Calculated properties

ordered Ba0.5Ca0.5Cu4P2 [C2/m, no. 12] (biaxial ε∥ = -0.75%, (100) plane) was studied in r2SCAN, where its distance from barium to the furthest atom in its first coordination sphere equals 3.490 Å and its strain along the (100) plane normal equals 0.432 %.
Ba3Cu6SiGe2 [C2/m, no. 12] (biaxial ε∥ = +2.25%, (001) plane) was studied in r2SCAN, where its distance from barium to the furthest atom in its first coordination sphere equals 3.750 Å and its strain along the (001) plane normal equals -0.908 %.